{"formula": "beta-silicon nitride", "case": "defect pair of a H interstitial and B on the Si site, net spin 0 μB at charge 0 and 1 μB at charge -1, in a metastable form at charge -1", "xc": "r2SCAN meta-GGA", "remark": "it has rearranged away from the named sites; one charge is never the lowest (negative U); one vibration describes it poorly; from an extrapolated curve; such barriers missed their lab check, and real ones can be far lower", "classical electron-capture energy barrier from the crossing of the configuration-coordinate curves, initial charge 0 [eV]": 0.25, "Marcus activation energy for electron capture by the defect in charge state 0 [eV]": 0.11, "Marcus barrier for hole capture in charge state -1 [eV]": 1.92}
{"formula": "baddeleyite-type hafnia", "case": "B interstitial, net spin 1 μB at charge +2 and 0 μB at charge +1, in a metastable form at charge +2", "xc": "HISS", "remark": "one charge is never the lowest (negative U); such barriers missed their lab check, and real ones can be far lower", "classical electron-capture energy barrier from the crossing of the configuration-coordinate curves, initial charge +2 [eV]": 0.40, "Marcus activation energy for electron capture by the defect in charge state +2 [eV]": 0.33}
{"formula": "baddeleyite (zirconium dioxide)", "case": "Cr on the Zr site, net spin 2 μB at charge 0 and 3 μB at charge -1", "xc": "HISS", "remark": "the host also self-traps holes; such barriers missed their lab check, and real ones can be far lower", "classical hole capture barrier at charge -1 from the configuration coordinate diagram [eV]": 0.08, "Marcus barrier for hole capture in charge state -1 [eV]": 0.02}
{"formula": "wurtzite GaN", "sg": "P63mc", "case": "interstitial N, net spin 2 μB at charge +1 and 1 μB at charge 0", "xc": "HSE06 hybrid DFT", "remark": "from an extrapolated curve; such barriers missed their lab check, and real ones can be far lower", "classical electron-capture energy barrier from the crossing of the configuration-coordinate curves, initial charge +1 [eV]": 0.04, "classical hole capture barrier at charge 0 from the configuration coordinate diagram [eV]": 0.26}